Calculations on As substituting for Si at the Σ5 (310)[001] symmetric tilt grain boundary in diamond-cubic Si (substituting for Si 3.6 Å from the boundary plane, charge +1, one solute atom per 0.94 nm²) with r²SCAN (remark: not checked against measurements; no finite-size charge correction) yield a solute segregation energy, referenced to a substitutional site in bulk Si (negative values favour segregation) of -0.01 eV.